When NiTi₂ [#227] (-2.4% uniaxial strain along [001]) is calculated with r²SCAN, the density of states within about 0.4 eV of the Fermi level is 1.301 states/eV per atom.
We ran r²SCAN on Ag₃InO₂ [#67] and found that its density of states within about 0.4 eV of the Fermi level is 0.102 states/eV per atom.
When BaSrAu10 [P6/mmm] (+1.6% uniaxial strain along [0001], other dimensions held) is calculated with PBEsol+D3(BJ), the density of states within about 0.4 eV of the Fermi level is 0.358 states/eV per atom.
We ran GGA-PBE on MoCr3O8 [Cmmm] (at 3 GPa) and found that its density of states within about 0.4 eV of the Fermi level is 0.347 states/eV per atom, its spin polarisation near the Fermi level is 81.86 % and its largest spin moment on one atom is 2.073 μB.